DFT results

According to PBEsol, Hf₀.₅Zr₀.₅O₂:Sc (Pca2₁, 6.25% cation-site substitution, 1.56% of O sites vacant for charge balance) (-2% biaxially strained (111) film, disorder represented by a single Hf₁₅Zr₁₅Sc₂O₆₃ SQS, concerted polarization flip via Pbcm as the oxygens pass between cations from one side of their plane to the other) (remark: not checked against measurements) has an energy of the reversed state relative to the start, with the dopants left in place of 8.6 meV per formula unit and a spontaneous polarization (half the charge switched along c) of 65.6 μC/cm².

At the LDA level, polar orthorhombic (Pca21) HfO2 with Sn on 3.12% of the cation sites and uncompensated vacancies on 3.12% of the O sites (stress-free, one quasi-random Hf31SnO62 cell, uniform polarization reversal with the polar and spacer layers swapping roles) (remark: not checked against measurements) shows an energy of the reversed state relative to the start, with the dopants left in place of 26.5 meV per formula unit and a spontaneous polarization (half the charge switched along c) of 53.1 μC/cm².

At the LDA level, Gd,Ti-codoped polar orthorhombic (Pca2_1) HfO₂ with Gd on 6.25% and Ti on 3.12% of the cation sites and compensating vacancies on 1.56% of the O sites (stress-free, one SQS (Hf₂₉Gd₂TiO₆₃), homogeneous switching, polar layers become spacers and spacers become polar) (remark: not checked against measurements) shows an energy of the reversed state relative to the start, with the dopants left in place of 9.8 meV per formula unit and a spontaneous polarization (half the charge switched along c) of 51.9 μC/cm².

At the LDA level, Y/Nb co-substituted Pca2₁ ZrO₂ (Y on 6.25% of cation sites, Nb on 6.25% of cation sites) (σ = 0, Zr₂₈Y₂Nb₂O₆₄ SQS (one configuration), homogeneous P reversal through P4_2/nmc) (remark: not checked against measurements) shows an energy of the reversed state relative to the start, with the dopants left in place of -3.0 meV per formula unit and a spontaneous polarization (half the charge switched along c) of 56.1 μC/cm².

According to LDA, Gd/Ta co-substituted Pca2₁ Hf₀.₅Zr₀.₅O₂ (Gd on 6.25% of cation sites, Ta on 6.25% of cation sites) (stress-free, one SQS (Hf₁₄Zr₁₄Gd₂Ta₂O₆₄), homogeneous switching, polar layers become spacers and spacers become polar) (remark: not checked against measurements) has an energy of the reversed state relative to the start, with the dopants left in place of -2.6 meV per formula unit and a spontaneous polarization (half the charge switched along c) of 56.1 μC/cm².

According to LDA, Al/Ta co-substituted Pca2₁ ZrO₂ (Al on 3.12% of cation sites, Ta on 3.12% of cation sites) (stress-free, one SQS (Zr₃₀AlTaO₆₄), homogeneous switching, polar layers become spacers and spacers become polar) (remark: not checked against measurements) has an energy of the reversed state relative to the start, with the dopants left in place of -1.8 meV per formula unit and a spontaneous polarization (half the charge switched along c) of 54.1 μC/cm².

According to LDA, polar orthorhombic (Pca21) HfO2 with Ca on 3.12% of the cation sites and compensating vacancies on 1.56% of the O sites ((111) film at +3% biaxial strain, one quasi-random Hf31CaO63 cell, uniform polarization reversal with the polar and spacer layers swapping roles) (remark: not checked against measurements) has an energy of the reversed state relative to the start, with the dopants left in place of 9.7 meV per formula unit and a spontaneous polarization (half the charge switched along c) of 45.1 μC/cm².

At the PBEsol level, wurtzite Al0.67Sc0.33N with Zn on 4.17% of the cation sites and Ti on 4.17% of the cation sites (stress-free, one quasi-random Al28Sc16Ti2Zn2N48 cell, uniform polarization reversal through the layered hexagonal structure) (remark: not checked against measurements) shows an energy of the reversed state relative to the start, with the dopants left in place of 6.9 meV per formula unit and a spontaneous polarization (half the charge switched along c) of 105.5 μC/cm².

At the LDA level, orthorhombic Pca2_1 HfO₂:Sc (6.25% of cation sites) with compensating vacancies on 1.56% and additional uncompensated vacancies on 1.56% of the O sites (stress-free, one SQS (Hf₃₀Sc₂O₆₂), homogeneous switching, polar layers become spacers and spacers become polar) (remark: not checked against measurements) shows an energy of the reversed state relative to the start, with the dopants left in place of 9.9 meV per formula unit and a spontaneous polarization (half the charge switched along c) of 56.6 μC/cm².

According to PBEsol, HfO₂:Si (Pca2₁, Si on 6.25% of cation sites) (biaxially strained (+2%) (111) film, single Hf₃₀Si₂O₆₄ SQS, coherent polarization reversal by exchange of the polar and nonpolar spacer layers) (remark: not checked against measurements; the polar phase is strongly distorted) has an energy of the reversed state relative to the start, with the dopants left in place of -0.8 meV per formula unit and a spontaneous polarization (half the charge switched along c) of 30.6 μC/cm².

At the r2SCAN level, polar o-phase HfO₂ with Zr replacing 75% of the cations plane by plane, in adjacent cation planes normal to its b axis (homogeneous switching via polar/spacer layer exchange, stress-free Zr₂₄Hf₈O₆₄ cell) (remark: not checked against measurements) shows an energy of the reversed state relative to the start, with the dopants left in place of 0.0 meV per formula unit and a spontaneous polarization (half the charge switched along c) of 51.9 μC/cm².

At the LDA level, polar orthorhombic (Pca21) HfO2 with Gd on 3.12% of the cation sites and Nb on 3.12% of the cation sites (stress-free, one quasi-random Hf30GdNbO64 cell, uniform polarization reversal with the polar and spacer layers swapping roles) (remark: not checked against measurements) shows an energy of the reversed state relative to the start, with the dopants left in place of 0.3 meV per formula unit and a spontaneous polarization (half the charge switched along c) of 56.7 μC/cm².

According to r²SCAN+rVV10, Sc/Ta co-substituted Pca2₁ ZrO₂ (Sc on 6.25% of cation sites, Ta on 6.25% of cation sites) (stress-free, one SQS (Zr₂₈Sc₂Ta₂O₆₄), homogeneous switching, polar layers become spacers and spacers become polar) (remark: not checked against measurements) has an energy of the reversed state relative to the start, with the dopants left in place of 1.1 meV per formula unit and a spontaneous polarization (half the charge switched along c) of 53.8 μC/cm².

At the LDA level, Y,Gd-codoped polar orthorhombic (Pca2_1) HfO₂ with Y on 3.12% and Gd on 3.12% of the cation sites and compensating vacancies on 1.56% of the O sites (stress-free, one SQS (Hf₃₀YGdO₆₃), homogeneous switching, polar layers become spacers and spacers become polar) (remark: not checked against measurements) shows an energy of the reversed state relative to the start, with the dopants left in place of 18.1 meV per formula unit and a spontaneous polarization (half the charge switched along c) of 51.3 μC/cm².

According to r²SCAN+rVV10, polar orthorhombic (Pca21) Hf0.5Zr0.5O2 with Al on 6.25% of the cation sites, Sc on 6.25% of the cation sites and compensating vacancies on 3.12% of the O sites (stress-free, one quasi-random Hf14Zr14Al2Sc2O62 cell, uniform polarization reversal through the tetragonal structure) (remark: not checked against measurements; a more distorted form of the stress-free polar phase is lower) has an energy of the reversed state relative to the start, with the dopants left in place of 44.7 meV per formula unit and a spontaneous polarization (half the charge switched along c) of 43.4 μC/cm².

According to r2SCAN, La/Nb co-substituted Pca2₁ HfO₂ (La on 3.12% of cation sites, Nb on 3.12% of cation sites) (stress-free, one SQS (Hf₃₀LaNbO₆₄), homogeneous switching, polar layers become spacers and spacers become polar) (remark: not checked against measurements) has an energy of the reversed state relative to the start, with the dopants left in place of 0.9 meV per formula unit and a spontaneous polarization (half the charge switched along c) of 51.1 μC/cm².

According to r2SCAN, Gd/Nb co-substituted Pca2₁ ZrO₂ (Gd on 3.12% of cation sites, Nb on 3.12% of cation sites) (stress-free, one SQS (Zr₃₀GdNbO₆₄), homogeneous switching, polar layers become spacers and spacers become polar) (remark: not checked against measurements) has an energy of the reversed state relative to the start, with the dopants left in place of 0.4 meV per formula unit and a spontaneous polarization (half the charge switched along c) of 51.1 μC/cm².

According to r²SCAN+rVV10, polar Pca2₁ ZrO₂ with cation-site Ga and anion-site F fractions of 3.12% and 1.56% respectively (stress-free, one SQS (Zr₃₁GaO₆₃F), homogeneous switching, polar layers become spacers and spacers become polar) (remark: not checked against measurements) has an energy of the reversed state relative to the start, with the dopants left in place of 15.4 meV per formula unit and a spontaneous polarization (half the charge switched along c) of 50.1 μC/cm².

According to LDA, polar orthorhombic (Pca21) HfO2 with Sr on 3.12% of the cation sites and compensating vacancies on 1.56% of the O sites ((111) film at +1% biaxial strain, one quasi-random Hf31SrO63 cell, uniform polarization reversal with the polar and spacer layers swapping roles) (remark: not checked against measurements) has an energy of the reversed state relative to the start, with the dopants left in place of 18.1 meV per formula unit and a spontaneous polarization (half the charge switched along c) of 50.8 μC/cm².

According to r2SCAN, calcium- and silicon-codoped wurtzite AlN, with 8.33% and 8.33% of cation sites occupied, respectively (-3% biaxially strained (0001) film, disorder represented by a single Al₄₀Ca₄Si₄N₄₈ SQS, concerted polarization flip through the flat-layered hexagonal structure) (remark: not checked against measurements) has an energy of the reversed state relative to the start, with the dopants left in place of 1.0 meV per formula unit and a spontaneous polarization (half the charge switched along c) of 146.7 μC/cm².

According to PBEsol, HfO₂:Al (Pca2₁, 6.25% cation-site substitution, 1.56% of O sites vacant for charge balance) (uniform switching through the tetragonal structure, (001) film, ε_biax = 0%, one quasirandom Hf₃₀Al₂O₆₃ cell) (remark: not checked against measurements; the tetragonal structure is distorted) has an energy of the reversed state relative to the start, with the dopants left in place of 34.9 meV per formula unit and a spontaneous polarization (half the charge switched along c) of 45.8 μC/cm².

At the LDA level, polar Pca2₁ Hf₀.₅Zr₀.₅O₂ with cation-site Ga and anion-site F fractions of 3.12% and 1.56% respectively (stress-free, one SQS (Zr₁₆Hf₁₅GaO₆₃F), homogeneous switching, polar layers become spacers and spacers become polar) (remark: not checked against measurements) shows an energy of the reversed state relative to the start, with the dopants left in place of 15.8 meV per formula unit and a spontaneous polarization (half the charge switched along c) of 54.0 μC/cm².

At the LDA level, Gd/Ta co-substituted Pca2₁ HfO₂ (Gd on 3.12% of cation sites, Ta on 3.12% of cation sites) (stress-free, one SQS (Hf₃₀GdTaO₆₄), homogeneous switching, polar layers become spacers and spacers become polar) (remark: not checked against measurements) shows an energy of the reversed state relative to the start, with the dopants left in place of 0.1 meV per formula unit and a spontaneous polarization (half the charge switched along c) of 56.5 μC/cm².

At the LDA level, polar orthorhombic (Pca21) Hf0.25Zr0.75O2 with uncompensated vacancies on 6.25% of the O sites (stress-free, one quasi-random Zr24Hf8O60 cell, uniform polarization reversal with the polar and spacer layers swapping roles) (remark: not checked against measurements; an electronic state is unsure) shows an energy of the reversed state relative to the start, with the dopants left in place of 14.6 meV per formula unit.